DFT results

Calculations on neutral F at an interstitial site ($\mathrm{F_{i}}$) in CuCo$_{2}$O$_{4}$ spinel (28-atom cell) with r2SCAN+rVV10 yield an electronic DOS in a window of about ±0.4 eV centered on the Fermi energy of 0.543 states/eV per atom, a spin polarization P close to the Fermi level of -39.90 %, a total spin moment m$_{s}$ of the cell of 2.971 μB and a maximum local spin moment of 0.432 μB.

Calculations on a Cd atom occupying a Mg lattice site ($\mathrm{Cd_{Mg}}$) in hexagonal Mg-Cu-Ga compound MgCu$_{3}$Ga$_{2}$ in P6$_{3}$/mmc (1 in 6) with HSE06 hybrid DFT yield an electronic DOS in a window of about ±0.4 eV centered on the Fermi energy of 0.243 states/eV per atom.